crystal; symmetry; case; functional; energy released on reacting with solid Si [eV per Si atom]; relative mass increase Δm/m0 for the first Si uptake step [%]
Zr6Rh16Si7; Fm-3m; species: Si; DFT-r2SCAN; 1.38; 2.1
geikielite (magnesium metatitanate); -; -; DFT-r2SCAN; 0.48; 17.1